tetragonal ScLuN2 [#123]; SevenNet-l3i5 (machine-learned potential); E_form -1.90 eV atom⁻¹
tetragonal VInO4 [#88]; PW91; E_form -2.03 eV atom⁻¹
delta′-NbN [#194], relaxed from P63/mmc; r2SCAN meta-GGA; E_form -1.31 eV atom⁻¹; vs lab value: NbN (phase not stated): formation enthalpy -237.7 kJ/mol (298 K)
K2CoAlF7 [Imma]; PBE+U; E_form -3.22 eV atom⁻¹
cubic InLi [#227]; PBEsol+SOC; E_form -0.31 eV atom⁻¹
triclinic Hg5CdSe6 [#1]; DFT (PBEsol); E_form -0.23 eV atom⁻¹
AuScF4 [R-3m]; SevenNet-0 (machine-learned potential); E_form -2.58 eV atom⁻¹
cubic Co3CdO4 [#221]; DFT (PBE) (remark: not the ground state; doubtful: it includes the strain energy of another functional's geometry); E_form -0.46 eV atom⁻¹